First-principles data

Compound & System & Functional & Remark & Isotropic ¹⁷⁷Hf hyperfine coupling a [MHz] & Axial ¹⁷⁷Hf hyperfine coupling b (A∥ = a + 2b) [MHz] \\
\hline
monoclinic HfO2 & Si(Hf), charge -1, spin 1/2, about C1 symmetry, nucleus: Hf with 7 O at 2.03 to 2.24 Å, 3.46 Å from the atom with the most spin & hybrid DFT (HSE06) & the isotropic part lacks core polarization & 15.3 & 0.95 \\